We ran r2SCAN meta-GGA on rhombohedral SrNi3Sb3 [R-3c] and found that its ρ is 7.04 g/cm^3, its energy of cohesion is 3.67 eV atom⁻¹ and its DOS at the Fermi level is 0.381 per eV per atom.
When orthorhombic ordered Rb0.5Na0.5N3 [Pnma] is calculated with r²SCAN+rVV10, the E_form is -0.1 eV atom⁻¹.
We ran r2SCAN meta-GGA on a (100)-oriented surface of beta-cristobalite-type GeO2 [I-42d] (remark: perhaps lowered by a distortion) and found that its surface energy σ is 0.8 J m-2.
When KHf4(CN2)2F13 [P-421m] is calculated with r2SCAN meta-GGA, the total magnetic moment per atom is 0.0 μB per atom.
When monoclinic Cu2Ta4O11 [P2/c] is calculated with Boltzmann equation in r²SCAN+U, the proportion of κ_lat due to intermode phonon tunnelling at 300 K (Boltzmann transport, r²SCAN+U) is 47.52 %, the r2SCAN+U average phonon linewidth-to-frequency ratio at 300 K is 4.5 % and the average lattice thermal conductivity at 300 K (r2SCAN+U) is 1.57 W/m·K.
When monoclinic TiGeWO6 [Cc] (start: r²SCAN) is calculated with GW (G0W0@r²SCAN), the calculated band gap is 2.5 eV.
We ran r2SCAN meta-GGA on orthorhombic LaSi3N5 [P212121] and found that its volume is 12 Å^3/atom.
When triclinic Zn(OH)2·H2O [P1] is calculated with r²SCAN, of the electrons alone, at long wavelengths, the double refraction is 0.025.
When Al2N3H3 [Cmc21] is calculated with r2SCAN meta-GGA, the E_form is -1.0 eV atom⁻¹.
We ran r²SCAN+U, with HSE06's ε∞ on hexagonal SrMn(CO3)2 [P63/m] and found that its εs is 9.
When rhombohedral NiSi4P3 [R3m] is calculated with r2SCAN meta-GGA, the volume is 18 Å^3/atom.
When orthorhombic CaAlO(BO3) [Ccc2] is calculated with r2SCAN meta-GGA, the εs is 6.
When rhombohedral La2GeTe [R-3m] is calculated with Boltzmann transport at a constant relaxation time (r²SCAN's bands fitted to HSE06's, with spin-orbit coupling), the p-type Nv*K* at 300 K and a carrier density of 10²⁰ cm⁻³ is 1.8.
When rhombohedral PtTe [R-3m] is calculated with DFT (PBEsol), the ρ(300 K) for 8 nm × 8 nm wire is 21.9 μΩ·cm.
When La2Ni2Te [R-3m] is calculated with r2SCAN meta-GGA, the bulk modulus is 71 GPa.
We ran r2SCAN meta-GGA on orthorhombic Nb2CuZn3Ga2 [Fmmm] and found that its ρ is 8.24 g/cm^3, its decomposition energy ΔEd (compound minus competing phases) is 19 meV per atom, its energy of cohesion is 3.64 eV atom⁻¹ and its DOS at the Fermi level is 0.25 per eV per atom.